Relaxed structures from a DFT study of amorphous Ti45Si30O25; melt-quenched

They can include metastable forms, forms that only their symmetry keeps from distorting, and reference structures, such as a clean host or a free molecule. Many lattices were held, and may come from another functional. Learned potentials proposed many of the starting structures, and made any amorphous part.

A cell of the glass (35 O, 42 Si and 63 Ti atoms), relaxed in PBEsol with its volume free:
140
Lattice="12.2865 0 0 0 12.2865 0 0 0 12.2865" pbc="T T T"
O 6.803 8.979 0.203
Si 6.64 1.164 0.357
Ti 11.936 5.85 0.412
Si 2.396 1.201 0.567
Si 9.921 1.953 0.586
Si 11.811 3.318 0.686
Si 3.979 5.159 0.717
Ti 5.123 8.234 0.741
O 10.098 10.334 0.841
Ti 4.559 2.526 1.143
Ti 9.204 4.586 1.055
O 7.648 5.974 1.065
Ti 10.64 8.498 1.217
Ti 8.19 10.067 1.271
Si 3.506 9.978 1.416
Si 6.002 11.424 1.544
Ti 1.274 8.355 1.643
Ti 1.251 11.251 1.586
Ti 10.662 11.965 1.637
O 8.73 8.211 1.751
Si 7.097 3.118 1.928
O 12.102 9.641 2.041
Si 8.218 0.368 2.102
Si 1.683 5.833 2.157
Ti 0.607 1.759 2.414
O 5.335 7.333 2.472
Si 11.296 6.687 2.735
O 4.242 1.799 2.914
Ti 11.89 4.296 2.907
Ti 7.026 5.999 2.888
Ti 3.9 12.144 2.865
O 12.2 12.268 2.856
Ti 9.374 2.561 3.079
Ti 4.168 5.825 3.197
Si 2.27 9.749 3.542
O 11.241 2.287 3.593
O 1.184 3.281 3.695
Si 9.453 5.168 3.708
Ti 9.118 8.035 3.71
Ti 4.582 8.732 3.74
Si 9.382 10.777 3.732
Ti 11.816 9.257 3.947
Ti 6.89 11.049 3.934
O 3.546 4.066 3.969
O 4.91 10.803 4.048
Ti 2.837 2.213 4.142
Si 1.104 7.332 4.077
O 7.365 7.414 4.119
O 5.796 5.27 4.347
Ti 1.309 11.943 4.342
Si 7.885 1.001 4.372
Ti 10.909 0.413 4.61
Ti 7.24 3.753 4.592
O 3.156 0.333 4.655
Ti 1.845 4.953 4.666
O 11.949 10.919 4.994
Ti 11.949 3.259 5.175
Si 3.269 6.924 5.244
O 10.399 8.226 5.177
Ti 11.27 6.333 5.26
O 5.533 8.75 5.517
Ti 4.575 4.178 5.613
O 5.927 2.873 5.719
Ti 6.275 6.87 5.689
Si 2.423 10.149 5.943
O 3.354 2.442 5.983
O 7.072 10.642 5.953
Ti 5.073 10.775 5.953
Si 9.177 2.038 6.074
Ti 9.189 4.493 6.245
O 11.13 4.538 6.309
O 7.488 5.361 6.267
Si 0.517 1.297 6.364
Ti 8.627 11.731 6.393
O 8.01 7.962 6.577
Ti 2.949 0.386 6.686
Ti 1.074 7.864 6.675
O 4.988 0.284 6.881
Ti 6.574 1.514 6.927
Ti 4.032 8.565 6.909
Ti 0.168 11.027 6.887
Si 0.942 5.276 7.113
Ti 9.933 8.464 7.106
O 11.829 9.218 7.222
Si 10.729 0.632 7.438
Ti 2.274 3.119 7.48
O 4.267 4.118 7.55
Ti 7.075 9.348 7.535
Ti 3.336 5.915 7.639
O 5.205 10.006 7.804
Ti 11.524 3.253 7.878
Ti 7.985 6.466 7.921
Si 11.317 6.603 8.017
Si 5.498 6.988 8.281
O 2.808 1.371 8.39
O 6.643 2.82 8.45
Ti 8.689 2.437 8.696
Si 9.724 4.861 8.703
Si 2.308 10.506 8.703
Si 9.204 10.531 8.651
Si 7.601 0.016 8.819
Ti 0.937 0.641 8.815
Ti 5.16 11.729 8.765
Ti 5.646 4.476 8.939
Si 2.36 8.05 8.89
Ti 12.24 9.058 9.163
Ti 4.578 9.054 9.523
Si 8.328 8.426 9.646
Si 10.884 1.566 9.66
Si 2.708 4.364 9.719
Si 11.284 11.513 9.726
Ti 0.869 6.166 9.864
Si 0.694 2.964 9.96
O 4.612 0.723 10.091
Ti 6.155 1.912 10.235
Ti 3.006 1.825 10.316
Si 6.576 6.63 10.298
Ti 10.36 6.978 10.341
O 5.232 10.638 10.511
Si 8.465 5.221 10.596
Ti 3.999 6.381 10.609
Ti 7.122 10.445 10.587
Ti 10.686 3.771 10.819
O 11.567 5.504 10.796
Ti 8.943 0.525 10.962
Si 2.06 11.774 11.011
Si 4.497 3.726 11.117
Ti 9.999 9.919 11.138
O 4.329 8.261 11.289
Si 8.197 2.977 11.443
Ti 2.467 9.092 11.43
Si 12.284 8.161 11.561
Si 0.193 10.536 11.636
Ti 12.249 1.012 11.713
O 8.429 11.087 11.758
Ti 4.459 11.986 11.904
Ti 8.153 7.511 12.149
Ti 1.91 3.81 12.173
Ti 6.503 4.836 12.181
Si 1.988 6.585 12.159

A cell of the glass (35 O, 42 Si and 63 Ti atoms), relaxed in PBEsol with its volume free:
140
Lattice="12.3212 0 0 0 12.3212 0 0 0 12.3212" pbc="T T T"
Ti 11.853 0.47 0.123
Ti 5.635 6.066 0.094
O 12.183 5.242 0.204
O 1.125 7.85 0.348
Si 5.36 8.664 0.331
Ti 4.406 0.488 0.435
O 11.161 2.422 0.422
Ti 0.516 3.405 0.47
O 6.134 11.833 0.545
Si 3.555 10.325 0.593
Ti 0.924 9.859 0.767
Ti 11.569 7.031 0.873
Si 8.152 3.401 0.982
Si 2.006 12.134 1.017
Ti 7.479 10.605 1.169
Ti 3.029 7.975 1.446
Si 9.376 8.53 1.476
O 5.797 4.948 1.794
Ti 8.682 5.986 1.76
O 2.244 6.14 1.812
Ti 5.663 2.725 1.869
O 3.776 3.491 1.88
O 11.14 0.348 2.088
Ti 10.251 2.125 2.147
Si 7.117 8.165 2.096
Ti 2.598 1.986 2.198
O 0.907 3.032 2.216
O 10.469 5.842 2.189
Ti 10.408 10.766 2.17
O 12.267 10.275 2.348
Ti 3.919 5.37 2.395
O 0.032 7.563 2.699
O 8.608 11.228 2.755
Ti 0.491 12.121 2.948
Si 4.863 0.577 3.14
Si 5.048 7.684 3.115
Ti 3.147 10.961 3.06
Si 7.974 2.529 3.226
Ti 10.544 7.51 3.428
Si 5.695 10.652 3.383
Ti 6.637 4.618 3.536
Ti 1.567 6.461 3.628
Ti 7.488 0.156 3.697
O 10.953 2.998 3.734
O 8.231 5.682 3.695
Ti 0.622 9.129 3.848
O 0.387 5.055 4.017
Ti 8.182 9.632 3.993
O 2.543 2.666 4.127
Ti 0.653 3.181 4.148
Si 3.059 8.504 4.086
O 3.202 5.204 4.167
O 1.503 10.98 4.241
O 0.331 1.09 4.423
Ti 9.629 4.353 4.379
Si 5.818 2.284 4.578
Si 10.608 9.768 4.742
Ti 7.13 7.056 4.803
O 10.417 6.224 4.91
Ti 2.994 1.048 5.044
O 5.83 5.463 5.032
Ti 4.162 6.546 5.331
Ti 5.237 9.227 5.445
Si 9.834 12.254 5.391
Ti 11.187 1.974 5.585
Ti 0.088 11.675 5.581
Ti 3.008 3.901 5.658
Ti 8.161 2.132 5.814
Ti 12.068 5.623 5.763
Ti 2.427 10.2 5.903
Ti 5.395 12.239 5.886
Si 1.553 7.486 6.004
Si 7.744 11.373 5.967
Ti 9.853 7.681 6.171
O 1.998 12.236 6.284
Si 12.159 9.208 6.397
O 4.337 10.63 6.478
Si 7.652 9.022 6.619
Ti 6.218 4.494 6.68
Si 4.454 2.244 6.778
Si 0.734 3.303 6.777
Si 10.147 3.933 6.876
Si 7.873 6.436 7.25
Ti 9.943 10.398 7.215
O 7.546 3.196 7.32
Si 5.493 7.413 7.391
Si 3.825 5.561 7.574
Si 11.479 0.262 7.686
Si 9.095 0.748 7.839
Ti 1.736 1.1 7.82
O 2.486 9.944 7.895
O 5.63 12.227 7.946
Ti 6.519 1.665 8.157
Si 12.133 4.978 8.17
Ti 11.968 7.462 8.171
Ti 2.87 8 8.21
Si 2.769 3.483 8.25
Ti 0.687 10.561 8.367
Ti 4.176 10.857 8.429
Ti 7.255 11.223 8.526
Si 9.792 6.128 8.637
Ti 11.335 2.621 8.745
O 3.103 0.124 8.85
Ti 8.578 3.783 8.999
Ti 8.713 8.52 9.019
Si 5.385 3.694 9.067
Si 11.027 9.459 9.419
O 5.726 10.194 9.383
Ti 6.79 5.947 9.522
Si 1.435 6.245 9.579
Si 0.242 0.61 9.84
Ti 10.166 11.836 9.795
Ti 3.81 1.746 9.915
Ti 5.315 8.293 9.863
O 7.207 7.84 9.983
Si 7.934 0.94 10.147
Ti 3.736 5.19 10.123
O 10.305 3.484 10.201
Si 1.551 3.742 10.395
O 5.171 6.462 10.543
Ti 11.472 5.125 10.574
Si 10.425 7.459 10.746
Ti 0.667 8.32 10.749
Si 3.141 9.256 10.668
Ti 2.47 11.715 10.747
O 4.503 0.116 10.781
Si 8.141 10.5 10.835
Si 0.036 10.785 10.898
Ti 6.637 3.002 11.162
Ti 5.523 10.844 11.277
Ti 9.576 2.26 11.509
Si 8.061 5.201 11.622
Si 1.933 1.609 11.774
Ti 7.815 7.971 11.832
Ti 10.299 9.775 11.893
Ti 1.74 5.905 12.063
O 5.218 2.242 12.233
Ti 3.535 3.448 12.202
O 3.695 5.465 12.246
Si 9.276 12.137 12.235

A cell of the glass (35 O, 42 Si and 63 Ti atoms), relaxed in PBEsol with its volume free:
140
Lattice="12.3034 0 0 0 12.3034 0 0 0 12.3034" pbc="T T T"
O 0.318 1.087 0.089
O 0.343 7.815 0.226
Ti 11.286 2.648 0.41
Ti 10.908 8.696 0.374
Ti 9.879 5.249 0.477
Ti 8.092 7.883 0.6
Ti 3.699 5.579 0.656
Si 3.269 10.338 0.732
O 6.736 0.036 0.904
Ti 6.321 1.89 0.996
Si 5.918 6.668 1.129
Si 9.36 10.677 1.09
O 1.961 6.345 1.212
Si 9.872 0.853 1.461
Si 0.554 10.636 1.51
Ti 1.857 8.373 1.611
Si 3.787 1.695 1.748
O 10.492 3.899 1.75
Ti 0.037 6.269 1.653
O 0.459 2.904 1.755
Ti 5.117 11.672 1.896
O 6.704 3.459 2.049
Si 7.144 9.767 2.018
Ti 0.138 0.831 2.073
Si 7.939 5.688 2.18
Si 9.927 7.039 2.224
Ti 4.698 8.672 2.181
Si 2.434 11.977 2.301
Ti 8.681 3.091 2.396
O 3.529 4.78 2.446
Ti 2.079 3.44 2.587
Ti 7.83 12.287 2.756
Si 10.731 11.411 2.977
Ti 5.035 3.586 3.052
O 0.634 5.065 3.088
O 2.984 8.189 3.162
Ti 9.502 9.258 3.207
O 4.692 10.29 3.221
Ti 11.599 3.681 3.321
Si 12.058 8.333 3.337
Ti 3.735 6.367 3.576
Ti 7.127 7.684 3.558
Si 5.523 1.146 3.823
O 11.846 1.794 3.798
O 5.223 7.631 3.879
O 8.117 1.66 4.081
O 9.842 3.462 4.072
Ti 0.753 11.037 4.059
Ti 2.898 1.105 4.264
O 1.734 2.715 4.289
Ti 10.045 1.278 4.354
Si 7.318 10.314 4.385
Si 10.09 7.105 4.72
Ti 2.162 8.63 4.841
Ti 4.886 11.184 4.81
Ti 0.306 6.088 4.905
Si 9.588 11.007 5.044
Ti 6.884 3.024 5.17
Si 5.055 4.973 5.185
O 1.344 0.175 5.312
O 12.209 4.059 5.406
O 7.016 7.311 5.482
O 3.861 9.53 5.511
Ti 0.37 1.863 5.584
Ti 7.626 0.34 5.663
Ti 2.16 4.04 5.691
Ti 10.101 4.612 5.684
Ti 11.486 9.162 5.724
O 1.107 9.976 5.733
Si 4.395 2.745 5.784
O 8.202 4.244 5.933
Si 2.685 6.422 5.894
Ti 5.056 7.919 5.883
Ti 8.296 8.71 6.093
Ti 7.238 5.772 6.585
Si 3.677 0.532 6.728
O 7.347 2.005 6.737
Si 10.359 2.006 6.879
Si 11.314 6.828 7.01
Ti 1.033 11.459 7.118
Si 5.841 11.759 7.111
Ti 3.853 10.308 7.299
Ti 10.394 11.82 7.312
Ti 11.995 3.897 7.481
O 11.646 10.209 7.455
Si 2.284 2.586 7.623
Ti 4.313 4.874 7.581
Ti 5.742 1.934 7.827
Si 8.096 10.824 7.787
Ti 8.437 3.237 7.866
Si 3.362 7.415 7.924
Si 12.285 1.343 8.028
Si 6.185 9.395 7.964
Ti 1.331 5.918 8.129
Ti 10.044 9.081 8.154
Si 9.63 5.504 8.333
Si 5.645 7.011 8.271
Si 8.064 7.412 8.465
Si 8.263 0.641 8.954
O 0.662 4.418 9.211
Ti 6.806 5.018 9.228
Si 2.236 10.303 9.151
Ti 3.256 0.85 9.292
O 4.896 4.307 9.424
Si 11.625 7.294 9.37
Ti 12.063 10.028 9.41
Si 1.785 7.902 9.621
Ti 5.918 11.8 9.641
O 5.189 1.467 9.682
Ti 10.368 1.835 9.747
Ti 4.425 8.872 9.731
Si 0.781 12.262 9.806
Ti 1.067 2.637 9.942
Si 9.835 11.351 9.863
Ti 4.127 6.096 10.158
Ti 6.975 2.301 10.341
Ti 7.955 9.419 10.267
Si 8.86 4.194 10.412
Ti 11.365 4.871 10.396
Ti 9.173 6.781 10.582
O 11.68 2.91 10.833
Si 3.727 11.103 10.842
O 2.675 2.069 10.941
Ti 4.076 3.428 10.909
Si 6.489 7.143 10.922
O 6.95 10.937 11.062
O 2.779 4.863 11.309
O 11.686 9.802 11.259
O 9.32 8.572 11.481
Ti 1.397 6.372 11.582
Ti 1.371 9.499 11.551
Ti 8.231 12.295 11.724
O 5.742 2.975 11.771
Ti 11.505 11.748 11.917
Si 3.762 8.005 12.036
Ti 5.774 9.704 11.99
Ti 2.147 0.471 12.118
Si 8.755 2.562 12.145
O 11.982 5.278 12.241
Ti 6.951 4.646 12.271

A cell of the glass (35 O, 42 Si and 63 Ti atoms), relaxed in PBEsol with its volume free:
140
Lattice="12.303 0 0 0 12.303 0 0 0 12.303" pbc="T T T"
O 0.323 1.088 0.108
O 0.351 7.801 0.21
Ti 11.276 2.656 0.42
Ti 9.89 5.258 0.422
Ti 10.92 8.699 0.369
Ti 8.098 7.899 0.535
Ti 3.72 5.485 0.661
Si 3.272 10.343 0.733
O 6.718 0.247 0.942
Si 5.873 6.736 0.96
Si 9.399 10.707 1.089
Ti 6.363 2.096 1.228
O 1.979 6.322 1.207
Si 9.908 0.847 1.488
Si 0.587 10.637 1.506
Ti 0.024 6.256 1.627
Ti 1.848 8.363 1.605
Si 3.762 1.741 1.726
O 0.427 2.884 1.783
O 10.511 3.959 1.764
Si 7.14 9.797 1.932
Ti 5.127 11.721 1.879
Si 7.831 5.662 2.016
Ti 0.151 0.823 2.096
Ti 4.673 8.661 2.146
Si 9.872 7.012 2.194
Si 2.464 12.001 2.291
Ti 8.726 3.071 2.442
O 3.562 4.758 2.457
Ti 2.038 3.473 2.604
Ti 7.843 12.288 2.712
O 6.762 3.287 2.906
Si 10.766 11.359 3.034
O 0.609 5.06 3.078
O 2.978 8.156 3.15
Ti 9.462 9.247 3.171
O 4.719 10.272 3.182
Ti 4.841 3.474 3.308
Ti 11.573 3.65 3.346
Si 12.022 8.326 3.3
Ti 7.134 7.663 3.497
Ti 3.726 6.346 3.582
O 11.846 1.767 3.837
O 5.232 7.581 3.813
Si 5.466 1.008 3.938
O 8.185 1.509 4.115
O 9.821 3.45 4.119
Ti 0.833 11.037 4.057
Ti 2.881 1.115 4.267
O 1.684 2.715 4.298
Si 7.292 10.306 4.319
Ti 10.085 1.187 4.412
Si 10.068 7.114 4.689
Ti 2.112 8.577 4.82
Ti 4.86 11.073 4.823
Ti 0.305 6.068 4.892
Ti 6.949 3.027 4.965
Si 9.527 10.969 5.058
O 1.354 0.166 5.337
Si 4.966 5.015 5.305
O 12.138 4.073 5.383
O 7.009 7.316 5.43
O 3.818 9.468 5.512
Ti 0.392 1.862 5.609
Ti 2.326 3.993 5.62
Ti 7.55 0.302 5.658
Ti 10.064 4.662 5.678
Ti 11.454 9.2 5.672
O 1.096 9.953 5.725
Si 4.482 2.699 5.796
Ti 5.038 7.864 5.841
O 8.156 4.254 5.909
Si 2.684 6.396 5.897
Ti 8.238 8.743 6.074
Ti 7.213 5.791 6.552
Si 3.664 0.532 6.729
O 7.343 2.024 6.659
Si 10.374 2.011 6.905
Si 11.296 6.859 6.962
Ti 1.006 11.443 7.119
Si 5.786 11.754 7.144
Ti 3.813 10.282 7.286
Ti 10.363 11.841 7.313
Ti 11.982 3.908 7.444
O 11.623 10.228 7.434
Si 2.332 2.603 7.613
Ti 4.243 4.752 7.687
Ti 5.779 1.929 7.843
Ti 8.428 3.225 7.811
Si 8.064 10.855 7.821
Si 3.356 7.344 7.944
Si 6.171 9.384 7.933
Si 0.004 1.35 8.04
Ti 1.3 5.931 8.116
Ti 10.026 9.114 8.123
Si 5.628 6.976 8.232
Si 9.628 5.499 8.292
Si 8.06 7.444 8.419
Si 8.254 0.681 8.992
Si 2.215 10.287 9.148
O 0.675 4.409 9.171
Ti 6.869 5.04 9.187
Ti 3.292 0.867 9.292
Si 11.614 7.31 9.321
Ti 12.04 10.043 9.402
O 4.996 4.264 9.495
Si 1.762 7.9 9.605
O 5.213 1.493 9.748
Ti 10.389 1.868 9.736
Ti 4.41 8.853 9.696
Ti 5.934 11.812 9.685
Si 0.801 12.262 9.804
Ti 1.094 2.653 9.935
Si 9.85 11.414 9.878
Ti 4.202 6.066 10.198
Ti 7.956 9.478 10.244
Ti 6.978 2.362 10.365
Si 8.924 4.194 10.356
Ti 11.407 4.878 10.361
Ti 9.21 6.823 10.518
O 11.713 2.913 10.841
Si 6.558 7.224 10.79
Si 3.724 11.082 10.829
O 2.684 2.056 10.933
Ti 4.114 3.394 10.956
O 6.953 10.979 11.155
O 2.797 4.845 11.277
O 11.698 9.81 11.259
O 9.339 8.611 11.455
Ti 1.376 9.497 11.539
Ti 1.44 6.36 11.581
Ti 8.244 0.056 11.756
O 5.828 3.116 11.885
Ti 11.516 11.757 11.928
Ti 6.982 4.828 12.009
Si 3.724 7.989 12.03
Ti 5.766 9.634 11.952
Ti 2.145 0.468 12.113
Si 8.724 2.655 12.193
O 11.996 5.285 12.209
